DFT results

formula & symmetry & system & functional & remark & result \\
\hline
Sb(SiMe3)3 adsorbed on α-cristobalite SiO2(101) with 4.9 single silanols per nm² & - & coverage 0.61 per nm², intact & ωB97M-V//r2SCAN+rVV10 & the same calculation in r2SCAN+rVV10 missed its lab check & adsorption energy (negative if bound) -0.96 eV \\
Si(111), with one Cl on each top Si atom & - & etch step (*Si)3SiCl + MeOH(g) → (*Si)3Si(OCH3) + HCl(g) (MeOH replacing Cl), 1.15 nm² cell & r2SCAN+rVV10 & not checked against measurements & adsorption energy before reaction (negative if bound) -0.22 eV; reaction energy (from the separated reactants to the separated products) 0.04 eV; reaction energy (from the separated reactants to the adsorbed products, before desorption) -0.13 eV; desorption energy of the gaseous product 0.17 eV \\
amorphous InGaZnO4 of low density (5.53 g/cm³) & - & In atom (bonded to 5 O at 2.06 to 2.18 Å), defect-free, quenched sample 8 & HSE06 on r2SCAN geometries & such values missed their lab check, which had only other elements; a learned potential made the glass & quadrupole coupling C_Q of ¹¹⁵In -203 MHz \\
reaction AlH3(N(CH3)3)* → AlH3* + N(CH3)3* on Ru(0001) precovered with 13.8 Al per nm² & - & 1.02 nm² cell & harmonic transition-state theory on optB88-vdW//rev-vdW-DF2 & the same calculation in rev-vdW-DF2 missed its lab check on clean surfaces' barriers; the surface itself rearranges; no saddle, as the path falls straight to the products; may be too fast, as any rise to the separated fragments isn't counted & log10 of the reaction probability per collision from the gas (300 °C) 0.0 \\
bare TiN(100) & - & surface Ti atom (bonded to 5 N, and to Cl of the adsorbate; level with the adsorbate-free surface's top heavy atom; one of 4 alike) beside intact adsorbed TiCl4, coverage 0.86 per nm² & r2SCAN on r2SCAN+rVV10 geometries & - & Bader charge of Ti (ground state) 1.82 e; Bader charge of Ti (with the core hole, counting its charge) 1.45 e \\
Mo(110) with subsurface interstitial S & - & 1.8 S atoms/nm², most stable site 2.15 to 4.3 Å deep & RPBE on rescaled rev-vdW-DF2 geometries & the same calculation in rev-vdW-DF2 missed its lab check on pure metals; metastable, as a structure with a displaced host atom lies over 1 eV lower & absorption energy (S taken from gaseous H2S minus H2, negative if exothermic) 4.48 eV; energy relative to S on the surface 7.08 eV \\
cubic Cu & No. 225 & (210) surface, 16.0 Å slab, relaxed in the 1×1 cell, cut between atomic planes 0.80 Å apart, for the Cu atom 1.43 Å below the outermost atom & r²SCAN & - & outward displacement from the bulk site 0.04 Å; lateral displacement from the bulk site 0.01 Å; Bader charge 0.00 e; shortest Cu-Cu distance 2.432 Å \\
NiAs-type IrSn & P63/mmc & - & PBEsol + Boltzmann transport & the same calculation in r2SCAN missed its lab check & phonon-limited resistivity at 373 K (along a) 9.80 μΩ cm; phonon-limited resistivity at 373 K (along c) 21.5 μΩ cm; phonon-limited resistivity at 373 K (averaged over directions) 12.0 μΩ cm \\
ZnF$_2$(110) with an extra ZnF$_2$ formula unit & - & reaction Zn(CH3)* + F* + Al(CH3)3(g) → Zn(CH3)2* + AlF(CH3)2(g) at the added Zn atom (originally bonded to 5 F), 1.65 nm² cell & r2SCAN+rVV10 & not checked against measurements; a state may be metastable & reaction energy of the ligand's uptake -0.30 eV \\
adsorbed HfCl$_4$ on the Si$_{0.5}$Ge$_{0.5}$(100)-2×1 surface with singly Cl-terminated dimers (one Cl per dimer atom) & - & coverage 0.82 per nm², intact & RPBE-D3//r2SCAN+rVV10 & not checked against measurements; one random arrangement of the alloy & adsorption energy (negative if bound) -0.29 eV \\
monoclinic HfO2 & P21/c & interstitial C, net spin 0 μB at charge +4 and 1 μB at charge +3, in a metastable form at charge +3 & DD-r2SCAN & one charge is never the lowest (negative U); from an extrapolated curve; such values missed their lab check & relaxation energy (charge +3, from the geometry of charge +4) 1.13 eV; Huang Rhys factor (charge +3, from the geometry of charge +4) 34 \\
single Al atom on suspended 1H-MoS$_2$ monolayer with a nearest opposite-face pair of S vacancies at 4% biaxial tension & - & - & RPBE on r2SCAN+rVV10 geometries & the same calculation in r2SCAN+rVV10 missed its lab check & binding energy (at its deepest site, against the free atom, positive if bound) 2.66 eV; energy relative to the free atom (at the transition state for passing through) -0.86 eV; energy relative to an adatom on the pristine sheet (at its deepest site) -1.07 eV; energy relative to an adatom on the pristine sheet (at the transition state for passing through) 0.73 eV \\
Si-rich a-SiN:H with 13 at.% H (Si$_{52}$N$_{56}$H$_{16}$ model) & - & reaction Si-H + H2O → Si-OH + H2 of one molecule with one Si-H bond, at one 1.49 Å bond picked for a low transition state, with the attacked Si bonded to 1 H, 2 N and 1 Si, and the leaving H to 1 Si & r2SCAN+rVV10 & this method missed its lab check on reaction energies; the glass is a bond-switching model & reaction energy (from the free gas and the empty glass, with the by-product removed to the gas, negative if favourable) -1.22 eV \\
the reaction Al(CH3CH(CH2)CH3)F* → Al(CH3CH(CH2)CH3)* + F* on Al/Ir-terminated IrAl(110) & - & - & r2SCAN+rVV10//rev-vdW-DF2 & this method puts whole depositions too far uphill & reaction energy (each species adsorbed separately) 0.92 eV \\
a-SiO$_2$ with OH:Si = 1:6 (Si$_{36}$O$_{75}$H$_6$ cell) & - & reaction Si-O + HF → Si-F + H-O of one molecule with one Si-O bond, at one 1.62 Å bond picked as typical, with the attacked Si bonded to 4 O, and the leaving O to 2 Si at an angle of 131° to the bond & PBE0-D3(BJ) on r2SCAN+rVV10 geometries & not checked against measurements; the glass is a bond-switching model & energy of the molecule beside the bond before it reacts (relative to the free gas and the empty glass) 0.35 eV \\
fluorinated α-Al$_2$O$_3$(0001), θ(F) = 15.3 nm⁻² & - & ligand transfer F* + TiCl4 → Cl* + TiFCl3, which hands Cl to a top Al atom (originally bonded to 3 O and 3 F), 1.37 nm² cell & r2SCAN+rVV10 & not checked against measurements; a surface atom is also pulled from its site & reaction energy (from the separated reactants to the adsorbed products, before desorption) 1.44 eV \\